Simulation summary

| Formula | Space group | Functional | ε∞ (r2SCAN) |
|---|---|---|---|
| Na4VO4F | P21, #4 | r²SCAN | 2.35 |
| Hg2MoSe2 | P3m1 | r²SCAN | 23.29 |
| elpasolite Cs2KYF6 | - | r²SCAN | 2.14 |
| La3NS3 | Pnma, #62 | r²SCAN | 6.40 |
| BeGeN2 | Pna21, #33 | r²SCAN | 4.92 |
| Cd4Ga3Al5S16 | I-4 | r²SCAN | 4.88 |
| MgZn3S4 | P-43m | r²SCAN | 4.97 |
| RbAuI3 | I4/mmm, #139 | r²SCAN | 12.69 |
| Pb3TeO6 | C2/m, #12 | r²SCAN | 5.63 |
| In2Po2Te | Imm2, #44 | r²SCAN | 12.26 |
| BaYO(BO3) | P-6m2, #187 | r²SCAN | 3.44 |
| HgAl2O4 | Pnnm, #58 | r²SCAN | 4.04 |
| AlP3O9 | P21/c | r²SCAN | 2.05 |
| K2Na2PdH4 | I4mm, #107 | r²SCAN | 5.17 |
| Li2TiO3 | C2/m | r²SCAN | 4.38 |
| CuTe2Cl | P21/c | r²SCAN | 9.02 |